Calculated properties

With r²SCAN, we obtain for silicon on the gallium sublattice at the Ga-core 30° Shockley partial dislocation in Ga1 Sb1 (space group F-43m) (Burgers vector 1/6⟨112⟩, line along ⟨110⟩, glide plane (111), core structure: glide set, with its core atoms paired along the line, one defect per 17.3 Å of line) a distance between silicon and its closest atom in the bulk, charge +1 of 2.63 angstrom and a net charge on the silicon atom from Löwdin population analysis, for the bulk defect with total charge +1 of 0.02 e.
Calculations on Si on As's site at the perfect screw dislocation in GaAs (space group F-43m) (Burgers vector 1/2⟨110⟩, line along ⟨110⟩, core structure: glide set, reconstructed with a double period, one defect per 16.0 Å of line) with r²SCAN yield a distance between silicon and its closest atom in the bulk, charge -1 of 2.37 angstrom and a net charge on the silicon atom from Löwdin population analysis, for the bulk defect with total charge -1 of -0.07 e.
Calculations on Si on Al's site at the As core of the 30° Shockley partial in AlAs (space group F-43m) (Burgers vector 1/6⟨112⟩, line along ⟨110⟩, glide plane (111), core structure: glide set, with its core atoms paired along the line, one defect per 16.1 Å of line) with r²SCAN yield a distance between silicon and its closest atom in the bulk, charge +1 of 2.39 angstrom and a net charge on the silicon atom from Löwdin population analysis, for the bulk defect with total charge +1 of 0.41 e.